Simulation summary

amorphous mixed oxide of indium, gallium and zinc in the atomic proportions 1:3:6, O atom (bonded to 2 In and 2 Zn; 3.50 Å from the defect) at interstitial H (charge -1; as a hydroxyl; nearest metals Zn at 2.5 Å, Zn at 2.6 Å, In at 2.7 Å, In at 2.8 Å and In at 3.1 Å) | LAK on r2SCAN geometries (remark: such values missed their lab check; a learned potential made the glass; metals trap two of the electrons, and in HSE06 such forms are almost never as stable as charge +1) | quadrupole coupling C_Q of ¹⁷O -3.24 MHz
trigonal divanadium nitride (space group P-31m, #162), Mg diffusion via vacancies, on the V sublattice, in a pair with one V vacancy | r²SCAN (remark: not checked against measurements; activation energies built on it missed their lab check) | migration barrier (within the (001) plane) 2.74 eV | upper bound on the migration barrier (in all three dimensions) 2.76 eV | top of the highest hop in which the guest moves (above the lowest guest-vacancy pair) 1.46 eV
clean In0.5Ga0.5As(110) slab, surface Ga atom (bonded to 3 As, and to O of the adsorbate; 0.6 Å below the adsorbate-free surface's top heavy atom) beside intact adsorbed MoO2Cl2, surface concentration Γ = 0.69 nm⁻² | r2SCAN ΔSCF on r2SCAN+rVV10 geometries (remark: its lab check passed, but had no case like this; the alloy is an ordered stand-in; its calibration, in a metal, may not carry over) | core-level Ga 2p3/2 binding energy (from the vacuum level of the adsorbate-free surface, calibrated to one measured line) 1121.77 eV
Zn/Si co-substituted wurtzite AlN with cation-site fractions of 16.7% Zn and 16.7% Si, (0001) film biaxially strained by +1%, one Al32Zn8Si8N48 SQS, P reversal in 48 f.u., lowest path found, path unconstrained | HSE06 on r2SCAN+rVV10 geometries (remark: not checked against measurements) | switching barrier 88.9 meV per formula unit
cubic Y2O3 (space group Ia-3), Ni on Y's site, charge -1, spin 1, on the Y site with 6 O at a mean 2.28 Å, about S6 symmetry, nucleus: Ni with 6 O at 2.24 Å, part of the defect and with the most spin | r2SCAN on HSE06 geometries (remark: transition-metal guests' couplings missed their lab check; much of the isotropic part may be the PAW potential's error; the orbital term is left out, and may be large) | isotropic ⁶¹Ni hyperfine coupling a 64.3 MHz
rhombohedrally stacked bilayer WSi2N4 (AbBcBbA–BcCaCcB), P = 4 GPa along the layer normal, ABC notation starting at the bottom, uppercase for anion sites | r2SCAN+rVV10 (remark: not checked against measurements) | interlayer spacing between the facing atomic planes 2.742 Å | electrostatic potential step (vacuum above minus below) 242.8 mV | interlayer shear mode of rigid layers 22.1 cm-1 | interlayer breathing mode of rigid layers 43.2 cm-1 | mean electrostatic potential at the upper layer's atoms minus the lower's 236.5 mV | electron transfer from the lower layer to the upper -5.47 ×10¹² cm⁻²
regular Si-Si bond with added H and OH near the interface of Si4O5N2 on Si(001), 0.1 Å into the a-Si4O5N2 from interface 2 | r²SCAN (remark: one site in one model; its depth differs with its charge; this method missed its lab check) | Si-H bond length (charge state 0) 1.452 Å | harmonic Si-H stretch wavenumber (charge state 0) 2445 cm-1 | anharmonic Si-H stretch wavenumber (charge state 0) 2395 cm-1 | harmonic Si-D stretch wavenumber (charge state 0) 1759 cm-1 | anharmonic Si-D stretch wavenumber (charge state 0) 1733 cm-1
bixbyite indium sesquioxide (space group Ia-3, #206), In-site Mn (Mn_{In}), In(C2) site, +1 charge state, 3 unpaired electrons, without free-carrier scattering, defect density 1×10^20 cm^-3 | r2SCAN + T-matrix and Boltzmann transport (remark: this method missed its lab check on dopants that give free carriers; the defect's scattering is probably a little low; leaves out scattering by the defect's spin or reorientation) | lattice thermal conductivity at 300 K (free paths limited by boundaries to 20 nm) 3.54 W/(m K) | lattice thermal conductivity at 300 K (free paths limited by boundaries to 100 nm) 5.87 W/(m K) | lattice thermal conductivity at 300 K (free paths limited by boundaries to 1000 nm) 9.92 W/(m K)